DFT results

According to r2SCAN, NdMgSn (space group I4/mmm) (remark: metallic, and in good metals electrons carry most of the heat) has a bulk over shear modulus of 1.44, a longitudinal sound speed of 4.37 km/s, a transverse sound speed of 2.62 km/s, a mean sound speed of 2.90 km/s, a Debye temperature of 287 K and a minimum lattice thermal conductivity of 0.59 W/(m K).
At the r2SCAN+rVV10 level, rhombohedral Sb8Se9 (space group R-3m) (remark: metallic, and in good metals electrons carry most of the heat) shows a bulk over shear modulus of 1.67, a longitudinal sound speed of 3.27 km/s, a transverse sound speed of 1.89 km/s, a mean sound speed of 2.09 km/s, a Debye temperature of 206 K and a minimum lattice thermal conductivity of 0.43 W/(m K).
According to r2SCAN, orthorhombic ZrTiFe (space group Imma) (remark: metallic, and in good metals electrons carry most of the heat) has a bulk over shear modulus of 2.24, a longitudinal sound speed of 5.21 km/s, a transverse sound speed of 2.76 km/s, a mean sound speed of 3.08 km/s, a Debye temperature of 358 K and a minimum lattice thermal conductivity of 0.91 W/(m K).
At the r2SCAN level, orthorhombic Cd2OS (space group Cmc2_1) shows a bulk over shear modulus of 5.03, a longitudinal sound speed of 4.12 km/s, a transverse sound speed of 1.63 km/s, a mean sound speed of 1.85 km/s, a Debye temperature of 206 K and a minimum lattice thermal conductivity of 0.58 W/(m K).
According to r2SCAN, V6MoRu5 (space group Cmmm) (remark: metallic, and in good metals electrons carry most of the heat) has a bulk over shear modulus of 2.19, a longitudinal sound speed of 6.59 km/s, a transverse sound speed of 3.51 km/s, a mean sound speed of 3.92 km/s, a Debye temperature of 490 K and a minimum lattice thermal conductivity of 1.3 W/(m K).
At the r2SCAN level, monoclinic CaY4S7 (space group Cm) shows a bulk over shear modulus of 2.08, a longitudinal sound speed of 5.73 km/s, a transverse sound speed of 3.10 km/s, a mean sound speed of 3.46 km/s, a Debye temperature of 361 K and a minimum lattice thermal conductivity of 0.82 W/(m K).
According to r2SCAN, cubic Mn3InC (space group Pm-3m) (remark: metallic, and in good metals electrons carry most of the heat) has a bulk over shear modulus of 1.65, a longitudinal sound speed of 5.38 km/s, a transverse sound speed of 3.12 km/s, a mean sound speed of 3.46 km/s, a Debye temperature of 431 K and a minimum lattice thermal conductivity of 1.1 W/(m K).
According to r2SCAN, TiNb3Mn8 (space group Cm) (remark: metallic, and in good metals electrons carry most of the heat) has a bulk over shear modulus of 1.05, a longitudinal sound speed of 5.47 km/s, a transverse sound speed of 3.54 km/s, a mean sound speed of 3.89 km/s, a Debye temperature of 474 K and a minimum lattice thermal conductivity of 1.2 W/(m K).